RPBE on rescaled rev-vdW-DF2 geometries run on a layer of atomic F on the Al/Ir-terminated IrAl(110) surface, 5.9 F atoms/nm² (remark: the same calculation in rev-vdW-DF2 missed its lab check on pure metals) finished: mean adsorption energy per F atom (F taken from gaseous HF minus ½ H2, negative if exothermic) = -0.55 eV
r2SCAN run on bixbyite yttrium sesquioxide, O_i-Hf_Y complex, charge +1, C1 symmetry, atom: the defect's O, with 1 O, 1 Hf and 2 Y as neighbours finished: single-atom (Einstein) wavenumber (stiffest axis, with all other atoms held) = 687 cm-1, single-atom (Einstein) wavenumber (middle axis, with all other atoms held) = 476 cm-1, single-atom (Einstein) wavenumber (softest axis, with all other atoms held) = 291 cm-1
r2SCAN run on B4 zinc monoxide, Te_O defect, total magnetization (μB): 0 for q = +2, 1 for q = +1 (remark: one vibration describes it poorly; one charge would lose its carrier to a band; from an extrapolated curve; such values missed their lab check) finished: Huang Rhys factor (charge +2, from the geometry of charge +1) = 16, Huang Rhys factor (charge +1, from the geometry of charge +2) = 60
harmonic transition-state theory on optB88-vdW//rev-vdW-DF2 run on reaction RuO(Cp)* → RuO* + (Cp)* on Ru(10-15) (remark: the same calculation in rev-vdW-DF2 missed its lab check on barriers; an adsorbate's ring lies on the surface, and has nearly left its metal; the barrier may be too low, as DFT didn't follow the whole path) finished: log10 of the forward rate constant in s⁻¹ (200 °C) = 10.3, log10 of the forward rate constant in s⁻¹ (300 °C) = 10.8, log10 of the forward rate constant in s⁻¹ (400 °C) = 11.1